Calculated properties

formula & symmetry & case & theory & remark & result \\
\hline
gaseous BMe3(AsH3)⁻ & - & doublet, in loosely held pieces, anion of: (arsine)trimethylboron & ωB97X-D3(BJ) & - & shortest boron–carbon distance 1.636 angstrom; boron–arsenic distance 3.360 angstrom \\
interstitial oxygen in low-density amorphous InGaZnO$_4$ (5.24 g/cm³) & - & charge -2, as an oxide ion, with O bonded to Zn at 1.95 Å, In at 2.11 Å, In at 2.20 Å & r2SCAN meta-GGA & a learned potential made the glass & highest harmonic vibrational frequency of the defect atoms (host fixed) 527 cm^-1; Bader charge on that O atom -1.28 e \\
reaction CHCHCC(C)O* + O* → CCHCC(C)O* + OH* on the Ir(211) surface & - & - & harmonic transition-state theory on r2SCAN+rVV10//rev-vdW-DF2 & the same calculation in rev-vdW-DF2 missed its lab check on barriers & common logarithm of the rate constant of the forward reaction in s⁻¹ per site, at 200 °C and unit coverages -7.2; common logarithm of the rate constant of the forward reaction in s⁻¹ per site, at 300 °C and unit coverages -3.7; common logarithm of the rate constant of the forward reaction in s⁻¹ per site, at 400 °C and unit coverages -1.3; log10 k$_b$ (s⁻¹ per site, unit coverages) at 300 °C -2.3 \\
gas-phase dissociative electron attachment e⁻ + EtNH2 → C2H5 + NH2⁻ & - & parent molecule: ethylamine & PBE0-D3(BJ)//ωB97X-D3(BJ) & not checked against measurements & thermochemical reaction threshold ΔE(0 K) 2.94 eV \\
the gas-phase reaction GeH3(SiMe3) → GeH2 + SiHMe3 & - & - & CCSD(T)//PBE0-D3(BJ) & not checked against measurements & molar enthalpy of reaction, Δ_rH_m, at 298 K 162.9 kJ/mol \\
gas-phase reaction MoHF3 → MoF2 + HF & - & - & transition-state theory on ωB97M(2)//PBE0-D3(BJ) & not checked against measurements; the products need a change of spin & log10 of the high-pressure-limit rate constant in s⁻¹ at 200 °C -16.8; log10 of the high-pressure-limit rate constant in s⁻¹ at 300 °C -11.4; log10 of the high-pressure-limit rate constant in s⁻¹ at 400 °C -7.6 \\
tantalum nitride & P$\bar{6}$m2 & Al randomly substituted for Ta, concentration 24% on the tantalum sublattice, 11.8 per 100 sites overall & r2SCAN on PBEsol geometries & - & N(E$_F$) 0.25 states/(eV atom) \\
gaseous BCl2OOH & - & - & ωB97X-D3(BJ) & - & μ 1.96 D \\
gas-phase dissociative electron attachment e⁻ + PCl2(OiPr) → PCl2⁻ + OiPr & - & - & PBE0-D3(BJ)//ωB97X-D3(BJ) & not checked against measurements & thermochemical reaction threshold ΔE(0 K) 2.14 eV \\
clean W(110) surface & - & C atom (bonded to 3 H and S) of intact adsorbed MeSH, areal coverage of 0.88 per square nanometer & PBEsol ΔSCF on r2SCAN+rVV10 geometries & not checked against measurements; at best metastable, as a reacted form is lower & core-level C 1s binding-energy shift (relative to C bonded to 3 H and S in gaseous MeSH, after adding the adsorbate-free surface's work function) -1.71 eV \\
Ti(CH2)Cl3 adsorbed on Si-terminated C49-TiSi2(021) (axes a < c < b) & - & - & rev-vdW-DF2 & this method missed its lab check & formation energy w.r.t. Ti(s) + CH$_4$(g) + HCl(g) + H$_2$(g) -4.18 eV \\
gaseous Mo(PMe3) & - & name: (trimethylphosphine)molybdenum & r2SCAN-D4//ωB97X-D3(BJ) & not checked against measurements & negative-ion vertical detachment energy 0.08 eV \\
antiparallel bilayer PtSe$_2$ sliding from AbC AcB to AbC BaC stacking & - & atomic planes listed from the bottom, A/B/C for anions and a/b/c for cations & DFT-LDA & not checked against measurements & Frenkel-Kontorova shear soliton energy 1.038 eV/nm; Frenkel-Kontorova tensile soliton energy 1.726 eV/nm; tensile DW width (FK model) 4.11 nm \\
reaction MoI$_2$* + H* → MoI* + HI* on the Mo(321) surface & - & - & harmonic transition-state theory on RPBE//rev-vdW-DF2 & no saddle, and the path may rise further & common logarithm of the rate constant of the forward reaction in s⁻¹ per site, at 200 °C and unit coverages -12.6; common logarithm of the rate constant of the forward reaction in s⁻¹ per site, at 300 °C and unit coverages -8.0; common logarithm of the rate constant of the forward reaction in s⁻¹ per site, at 400 °C and unit coverages -4.7 \\
initially unpassivated, dimerized germanium (100) in the buckled p(2×2) structure, after adsorbing 7.8 bromine atoms per nm² & - & removal of one surface atom as GeBr2(g), simulation cell with a 1.28 nm² cross-section parallel to the surface & RPBE//r2SCAN+rVV10 & not checked against measurements; a rebuilt layer, which a real surface needn't reach; an upper bound & energy cost of removal at the easiest site found, with any ligands abstracted from the surface -0.65 eV \\
gas-phase dissociative electron attachment e⁻ + TiCpF3 → TiCpF2 + F⁻ & - & - & B2GP-PLYP-D3(BJ)//ωB97X-D3(BJ) & not checked against measurements & thermochemical reaction threshold ΔE(0 K) 2.02 eV \\
Pd$_2$Al$_3$ & P$\bar{3}$m1 & aluminum vacancy (V$_{Al}$), Al (1a) site & RPBE + dilute-defect thermodynamics & not checked against measurements & E$_f$,eff (low T, stoichiometric composition) 1.61 eV \\
gas-phase DEA reaction e⁻ + BaS → Ba + S⁻ & - & - & ωB97M-V//ωB97X-D3(BJ) & not checked against measurements & thermochemical reaction threshold ΔE(0 K) 2.17 eV \\
gas-phase reaction GaEt3(NCMe) → GaEt3 + MeCN & - & NCMe: acetonitrile & a collision-limit estimate on PBE0-D3(BJ) & not checked against measurements & upper limit of log10 k∞ (k∞ in s⁻¹) at 200 °C 12.2 \\
amorphous In$_2$O$_3$ & - & H atom (neighbours In at 1.78 Å (which has 4 O), In at 2.25 Å (5 O); nearest O at 2.52 and 2.58 Å) at an O vacancy holding one H (charge +1; as H on metal; the missing O was bonded to 4 In; nearest metals In at 1.8 Å, In at 2.6 Å, In at 2.6 Å, In at 3.6 Å and In at 3.6 Å) & r2SCAN meta-GGA & such values missed their lab check, which had only other elements; a learned potential made the glass; includes a lasting rearrangement of the glass & C_Q(²H) 0.046 MHz; quadrupolar asymmetry parameter η$_Q$ 0.37 \\
gas-phase formation of Ru(SiH3)Cl(CO)3 and HCl from RuCl2(CO)3 and SiH4 by silylation & - & - & PBE0-D3(BJ)//ωB97X-D3(BJ) & not checked against measurements & H(products) − H(reactants) at 298 K -37.4 kJ/mol \\
Ni-doped Pd(100) (one substitutional Ni in the topmost layer) & - & - & rev-vdW-DF2 & magnetic, but relaxed without spin & vertical offset of Ni above the highest atoms of the clean substrate -0.25 angstrom; off-site displacement of Ni 0.25 angstrom; shortest Ni–Pd distance 2.58 angstrom; AIM atomic charge q_Ni 0.22 e; maximum host-atom displacement 0.08 angstrom \\
AlH$_3$I(ads) → AlH$_2$I(ads) + H(ads) on Al$_3$Sc(111) with mixed Al/Sc termination & - & - & RPBE//rev-vdW-DF2 & a pose with a barely broken bond is lower; the saddle has no imaginary mode on a rigid slab & intrinsic activation energy of the surface step, from the adsorbed reactant 0.00 eV \\
amorphous SiO$_2$ with 4.1 OH/nm² & - & reaction C5H15N2Si* + H* → CH4 + C4H12N2Si* at a full inhibitor layer of tris(dimethylamino)(methyl)silane (bound by SiMe(NMe2)3 + H* → SiC5H15N2* + C2H7N; 1.4 per nm²), cell footprint 1.45 nm² & transition-state theory on r2SCAN+rVV10 & this method missed its lab check on layers' densities and losses; one patch of a glass that a learned potential made; the saddle may be that of another motion; the slab has a lower form & forward activation energy from the Arrhenius equation at 250 °C 2.76 eV; log10(A/s⁻¹) for the forward reaction at 250 °C 14.1; log10 k$_{fwd}$ (k$_{fwd}$ in s⁻¹) at 250 °C -12.5; decadic logarithm of the reverse reaction rate constant, k in s⁻¹, at 250 °C -17.9 \\